First-principles data

According to r2SCAN+U, CuNi<sub>9</sub>O<sub>10</sub> (P-1, #2) has a mean atomic volume of 9.2 Å^3/atom.